Formula; Symmetry; Functional; Result
C12H14CuN4O5; #5; r²SCAN+rVV10; "shear modulus 9.1 GPa; Young's modulus 24.8 GPa; Poisson ratio 0.36; density 1.81 g/cm³; hydrostatic bulk modulus 27.8 GPa; universal anisotropy index 2.5"
ordered Hf0.5Zr0.5Al; #123; r²SCAN; "unscreened plasma energy of free electrons 5.34 eV; least unscreened plasma energy over polarisations 4.49 eV; lowest plasmon 16.63 eV; sunlight absorbed by an opaque piece 43 %; daylight through a 10 nm film 28 %; width of hyperbolic range 0.00 eV"
Ga2Pd4Ca3; #12; r²SCAN; "mean Bader charge (Ca) 1.39 e; mean Bader charge (Pd) -1.04 e; mean Bader charge (Ga) 0.00 e"
Ru4MnZr3; #123; r²SCAN; energy of formation -0.5 eV per atom